Na2HPO4 in Pmn21 by PBEsol -> maximum longitudinal piezoelectric stress coefficient 0.88 C/m², piezoelectric charge coefficient d33 along the direction of its maximum 10.3 pC/N, g33,max 167.9 mV m/N, largest shear piezoelectric strain constant 12.1 pC/N, hydrostatic piezoelectric coefficient dh 3.2 pC/N, max. k_t² 12.9 %
TiAc2Ge2O9 in I222, no. 23 by r2SCAN -> maximum longitudinal piezoelectric stress coefficient 0.87 C/m², piezoelectric charge coefficient d33 along the direction of its maximum 7.2 pC/N, g33,max 36.2 mV m/N, largest shear piezoelectric strain constant 14.8 pC/N, hydrostatic piezoelectric coefficient dh 0.0 pC/N, max. k_t² 2.1 %
Na3Sm2B3O9 in Cm, no. 8 by r2SCAN -> maximum longitudinal piezoelectric stress coefficient 1.55 C/m², piezoelectric charge coefficient d33 along the direction of its maximum 24.4 pC/N, g33,max 98.2 mV m/N, largest shear piezoelectric strain constant 61.9 pC/N, hydrostatic piezoelectric coefficient dh 2.1 pC/N, max. k_t² 7.3 %
K2ZnBr4 in P21 by r2SCAN+rVV10 -> maximum longitudinal piezoelectric stress coefficient 0.40 C/m², largest transverse piezoelectric stress coefficient e31,f of a film clamped in plane 0.30 C/m², max. harvester FoM e31,f²/ε 1.2 GPa
MgP2H4 in Pna21, no. 33 by PBEsol -> maximum longitudinal piezoelectric stress coefficient 0.02 C/m², max. k_t² 0.5 %, maximum thickness-shear electromechanical coupling coefficient k² 0.7 %, largest transverse piezoelectric stress coefficient e31,f of a film clamped in plane 0.02 C/m², max. harvester FoM e31,f²/ε 0.0 GPa
Er3AuGeS7 in P63 by PBEsol -> maximum longitudinal piezoelectric stress coefficient 1.40 C/m², piezoelectric charge coefficient d33 along the direction of its maximum 22.9 pC/N, g33,max 113.3 mV m/N, largest shear piezoelectric strain constant 26.4 pC/N, hydrostatic piezoelectric coefficient dh 4.7 pC/N, max. k_t² 10.1 %
monoclinic samarium dititanate by r2SCAN -> maximum longitudinal piezoelectric stress coefficient 1.89 C/m², piezoelectric charge coefficient d33 along the direction of its maximum 7.3 pC/N, g33,max 24.9 mV m/N, largest shear piezoelectric strain constant 7.3 pC/N, hydrostatic piezoelectric coefficient dh 6.2 pC/N, max. k_t² 4.2 %
Al7ScMg5Si5N18 in P1, no. 1 by r2SCAN -> maximum longitudinal piezoelectric stress coefficient 1.98 C/m², piezoelectric charge coefficient d33 along the direction of its maximum 8.8 pC/N, g33,max 72.9 mV m/N, hydrostatic piezoelectric coefficient dh 2.1 pC/N, max. k_t² 11.5 %, maximum thickness-shear electromechanical coupling coefficient k² 11.4 %
Na4Nb3SbO12 in R3c by r2SCAN -> maximum longitudinal piezoelectric stress coefficient 2.97 C/m², piezoelectric charge coefficient d33 along the direction of its maximum 16.4 pC/N, g33,max 37.7 mV m/N, largest shear piezoelectric strain constant 30.6 pC/N, hydrostatic piezoelectric coefficient dh 9.8 pC/N, max. k_t² 9.0 %
TaCsB2O6 in Pmn21, no. 31 by r2SCAN -> maximum longitudinal piezoelectric stress coefficient 0.64 C/m², largest transverse piezoelectric stress coefficient e31,f of a film clamped in plane 1.05 C/m², g33,max 99.9 mV m/N, max. harvester FoM e31,f²/ε 10.9 GPa
anhydrous zinc sulfate in I-4, no. 82 by r2SCAN -> maximum longitudinal piezoelectric stress coefficient 0.31 C/m², piezoelectric charge coefficient d33 along the direction of its maximum 11.7 pC/N, g33,max 246.2 mV m/N, largest shear piezoelectric strain constant 39.1 pC/N, hydrostatic piezoelectric coefficient dh 0.0 pC/N, max. k_t² 5.6 %
CaGeP2Se6 in P21, no. 4 by r2SCAN -> maximum longitudinal piezoelectric stress coefficient 0.29 C/m², piezoelectric charge coefficient d33 along the direction of its maximum 7.1 pC/N, g33,max 62.7 mV m/N, largest shear piezoelectric strain constant 9.4 pC/N, hydrostatic piezoelectric coefficient dh 8.1 pC/N, max. k_t² 1.8 %